Simulation summary

crystal, symmetry, case, functional, calculated direct band gap [eV]
In2Ga3Al2P7, R3m, -0.75% uniaxial strain along [1-100], DFT-r2SCAN, 1.490